* Bi2ScO4F in No. 12, keeping the Bi2TlO4F lattice: HSE06 hybrid DFT calculated lowest direct band-gap energy E_dir 3.795 eV